Task: estimate the rev-vdW-DF2 result for BN (space group Fmm2) (+1.2% uniaxial strain along [100]).
Answer: mean electron effective mass 0.48 m_e

Q: What does LAK give for strontium hafnium selenide (space group Pm3̄m, cubic)?
A: The calculated smallest direct gap is 1.439 eV.